| compound | symmetry | case | functional | remark | result |
|---|---|---|---|---|---|
| perfect crystal of hcp Ru | - | T = 0 K, uniaxial strain along the (10-15) normal, lateral lattice fixed and shear held at zero, smallest cell, slip excluded | r²SCAN | not checked against measurements | highest normal stress reached in ideal tensile deformation 43.7 GPa |
| Cu | Fm-3m | ordered substitutional alloy with Ca occupying 1/16 of the Cu sites, Cu15Ca (neutral, Im-3m), loaded in tension along [110] with the transverse and shear stresses relaxed | RPBE | not checked against measurements; earlier instabilities weren't tested | tensile σ_ideal (first true-stress peak) 2.50 GPa; engineering tensile strain at peak stress 6.2 %; Δσ_ideal/σ_ideal(pure host) -43.6 % |